We ran rev-vdW-DF2 on gaseous Hf(C5H5)2(OMe)Cl (from the crystal with space group Pbca, 8 formula units per primitive cell, hypothetical packing copied from the Ti analogue) and found that its molecular dipole moment is 3.43 D, its mean Hf–Cl bond distance is 2.422 Å, its mean Hf–O bond distance is 1.929 Å and its mean Hf–C bond distance is 2.525 Å. When an isolated Al⁰–Rb⁰ atom pair (lowest-lying state found, taken as positive with the positive pole at Rb) is calculated with scalar-relativistic r²SCAN, the μ(R = 0.2 Å) is 2.14 D, the μ(R = 0.25 Å) is 1.69 D, the μ(R = 0.3 Å) is 0.81 D, the μ(R = 0.35 Å) is 1.01 D, the μ(R = 0.4 Å) is 2.34 D and the μ(R = 0.45 Å) is 3.30 D. When an isolated Mn⁰–Lu⁰ atom pair (lowest-lying state found, taken as positive with the positive pole at Lu) is calculated with scalar-relativistic r²SCAN, the μ(R = 0.7 Å) is -2.64 D, the μ(R = 0.8 Å) is -1.47 D, the μ(R = 0.9 Å) is -1.14 D, the μ(R = 1 Å) is -0.91 D, the μ(R = 1.1 Å) is -0.61 D and the μ(R = 1.2 Å) is -0.22 D. When gaseous Mo(Si(OSiH3)3)Cl4 is calculated with ωB97X-D3(BJ), the molecular dipole moment is 3.85 D. We ran PBE0-D3(BJ) on gaseous [BaI2]2 and found that its dipole moment μ is 13.41 D, its E(HOMO) is -6.34 eV, its computed HOMO-LUMO separation is 4.34 eV, its zero-point vibrational energy is 5.6 kJ mol⁻¹, its S°(298 K) is 511 J/(mol K) and its harmonic wavenumber of the strongest infrared band is 124 cm⁻¹. We ran PBE0-D3(BJ) on gaseous GaCl2(NHtBu) and found that its dipole moment μ is 3.15 D, its E(HOMO) is -7.32 eV, its computed HOMO-LUMO separation is 6.20 eV, its zero-point vibrational energy is 369.1 kJ mol⁻¹, its S°(298 K) is 455 J/(mol K) and its harmonic wavenumber of the strongest infrared band is 1252 cm⁻¹. We ran ωB97M-V without VV10//ωB97X-D3(BJ) on gaseous CaF2 (name: calcium difluoride) and found that its molecular dipole moment is 3.45 D. When gaseous RuCpEt(CO)2 (name: dicarbonyl(cyclopentadienyl)(ethyl)ruthenium) is calculated with ωB97M-V without VV10//ωB97X-D3(BJ), the molecular dipole moment is 2.98 D. When an isolated Cl⁰–Sn⁰ atom pair (lowest-lying state found, taken as positive with the positive pole at Sn) is calculated with scalar-relativistic r²SCAN, the μ(R = 2 Å) is 0.07 D and the μ(R = 2.2 Å) is 1.34 D. We ran PBE0-D3(BJ) on gaseous TiF2 and found that its dipole moment μ is 2.06 D, its E(HOMO) is -5.77 eV, its computed HOMO-LUMO separation is 3.24 eV, its zero-point vibrational energy is 9.0 kJ mol⁻¹, its S°(298 K) is 279 J/(mol K) and its harmonic wavenumber of the strongest infrared band is 744 cm⁻¹. We ran PBE0-D3(BJ) on gaseous Co(allyl)(CO)3 and found that its dipole moment μ is 2.04 D, its E(HOMO) is -6.67 eV, its computed HOMO-LUMO separation is 5.75 eV, its zero-point vibrational energy is 255.3 kJ mol⁻¹, its S°(298 K) is 425 J/(mol K) and its harmonic wavenumber of the strongest infrared band is 2111 cm⁻¹. We ran ωB97M-V without VV10//ωB97X-D3(BJ) on gaseous CF2I2 (name: difluorodiiodomethane) and found that its molecular dipole moment is 0.95 D. We ran PBE0-D3(BJ) on gaseous Zr(NMe2)3(hfac) (hfac: hexafluoroacetylacetonato) and found that its dipole moment μ is 1.31 D, its E(HOMO) is -6.12 eV, its computed HOMO-LUMO separation is 3.35 eV, its zero-point vibrational energy is 817.7 kJ mol⁻¹, its S°(298 K) is 774 J/(mol K) and its harmonic wavenumber of the strongest infrared band is 1240 cm⁻¹. When gaseous Si(OEt)4 is calculated with PBE0-D3(BJ), the dipole moment μ is 0.00 D, the E(HOMO) is -7.91 eV, the computed HOMO-LUMO separation is 7.79 eV, the zero-point vibrational energy is 752.5 kJ mol⁻¹, the S°(298 K) is 553 J/(mol K) and the harmonic wavenumber of the strongest infrared band is 1158 cm⁻¹. When gaseous Hf(OEt)4 is calculated with PBE0-D3(BJ), the dipole moment μ is 0.65 D, the E(HOMO) is -7.37 eV, the computed HOMO-LUMO separation is 7.11 eV, the zero-point vibrational energy is 733.5 kJ mol⁻¹, the S°(298 K) is 653 J/(mol K) and the harmonic wavenumber of the strongest infrared band is 1215 cm⁻¹. We ran rev-vdW-DF2 on gaseous Hf(acac)3(OiPr) (from the crystal with space group Pna21, 4 formula units per primitive cell, hypothetical packing copied from the Zr analogue) and found that its molecular dipole moment is 2.64 D and its mean Hf–O bond distance is 2.133 Å. When gaseous Se(SiMe3)Cl is calculated with PBE0-D3(BJ), the dipole moment μ is 2.97 D, the E(HOMO) is -6.57 eV, the computed HOMO-LUMO separation is 4.51 eV, the zero-point vibrational energy is 296.9 kJ mol⁻¹, the S°(298 K) is 425 J/(mol K) and the harmonic wavenumber of the strongest infrared band is 862 cm⁻¹. We ran ωB97M-V without VV10//ωB97X-D3(BJ) on gaseous Ga(NH2)3 (name: triamidogallium) and found that its molecular dipole moment is 0.54 D. When gaseous Pt(C2H5)Cl2I(CO)2 is calculated with ωB97X-D3(BJ), the molecular dipole moment is 3.90 D. When gaseous TiCl4(AsH3) (name: (arsine)tetrachlorotitanium) is calculated with ωB97M-V without VV10//ωB97X-D3(BJ), the molecular dipole moment is 3.86 D. When gaseous Ir(SiH2Cl)(C2H4)CpCl is calculated with ωB97X-D3(BJ), the molecular dipole moment is 5.64 D. When an isolated H⁰–Y⁰ atom pair (lowest-lying state found, taken as positive with the positive pole at Y) is calculated with scalar-relativistic r²SCAN, the μ(R = 0.05 Å) is 0.24 D, the μ(R = 0.07 Å) is 0.12 D, the μ(R = 0.1 Å) is -0.08 D, the μ(R = 0.125 Å) is -0.19 D, the μ(R = 0.15 Å) is -0.24 D and the μ(R = 0.2 Å) is -0.22 D. We ran scalar-relativistic r²SCAN on an isolated Ar⁰–W⁰ atom pair (lowest-lying state found, taken as positive with the positive pole at W) and found that its μ(R = 0.7 Å) is -1.31 D, its μ(R = 0.8 Å) is 0.44 D, its μ(R = 0.9 Å) is 1.37 D, its μ(R = 1 Å) is -0.69 D, its μ(R = 1.1 Å) is -0.61 D and its μ(R = 1.2 Å) is 0.09 D. We ran scalar-relativistic r²SCAN on an isolated Sr⁰–Rh⁰ atom pair (lowest-lying state found, taken as positive with the positive pole at Rh) and found that its μ(R = 2.2 Å) is -3.72 D. When gaseous Co(acac)2 (acac: acetylacetonate) is calculated with ωB97X-D3(BJ), the molecular dipole moment is 0.01 D. We ran PBE0-D3(BJ) on gaseous AsMe2(iBu) and found that its dipole moment μ is 0.94 D, its E(HOMO) is -6.44 eV, its computed HOMO-LUMO separation is 6.27 eV, its zero-point vibrational energy is 514.5 kJ mol⁻¹, its S°(298 K) is 431 J/(mol K) and its harmonic wavenumber of the strongest infrared band is 3036 cm⁻¹. When an isolated pair of neutral F and Na atoms (lowest electronic state found, positive if the Na end is positive) is calculated with scalar-relativistic r²SCAN, the μ(R = 0.1 Å) is 1.73 D, the μ(R = 0.125 Å) is 1.06 D, the μ(R = 0.15 Å) is -0.40 D, the μ(R = 0.2 Å) is -0.63 D, the μ(R = 0.25 Å) is -0.68 D and the μ(R = 0.3 Å) is -0.49 D. We ran ωB97M-V without VV10//ωB97X-D3(BJ) on gaseous HC3N (name: cyanoacetylene) and found that its molecular dipole moment is 3.87 D and its α_iso (static, electronic) is 5.96 Å3. We ran PBE0-D3(BJ) on gaseous GaMe2Et and found that its dipole moment μ is 0.10 D, its E(HOMO) is -7.00 eV, its computed HOMO-LUMO separation is 6.46 eV, its zero-point vibrational energy is 355.4 kJ mol⁻¹, its S°(298 K) is 402 J/(mol K) and its harmonic wavenumber of the strongest infrared band is 3029 cm⁻¹. When gaseous RuHCl(CO)4 is calculated with ωB97X-D3(BJ), the molecular dipole moment is 4.14 D. When gaseous ZrCl3(NHMe) (name: trichloro(methylamido)zirconium) is calculated with ωB97M-V without VV10//ωB97X-D3(BJ), the molecular dipole moment is 3.31 D. When gaseous AlMeI (name: iodo(methyl)aluminium) is calculated with ωB97M-V without VV10//ωB97X-D3(BJ), the molecular dipole moment is 2.05 D.